Simulation summary

rhombohedral YOF [R-3m], K on Y's site by r²SCAN (remark: this charge state isn't settled) -> net atomic charge of K from Bader analysis, defect charge state +3 0.87 e
α-CaF2, K_Ca by r²SCAN -> net atomic charge of K from Bader analysis, defect charge state -1 0.87 e